Calculated properties

amorphous SiO2 surface with an F coverage of 4.1 nm⁻², etch step (*O)SiF3 + CF3(g) → *OCF3 + SiF3(g) (CF3• breaking the last Si-O back bond, from the O side; once the site has reacted with 1 HF), starting geometry around one Si atom: Si-F bonds of 1.56, 1.56 and 1.57 Å, Si-O bond of 1.60 Å, in a cell of 1.45 nm²
functional: ωB97M-V//r2SCAN+rVV10 with a CCSD(T) cluster correction
remark: this method missed its lab check on barriers; one patch of a glass that a learned potential made; one site of one small amorphous model; semilocal DFT tends to lower or remove radicals' barriers; the surface is metastable, as it has a lower form
activation energy from the adsorbed state: 2.82 eV
apparent activation barrier relative to the separated reactants: 2.65 eV
Ea,rev (from the adsorbed products): 0.86 eV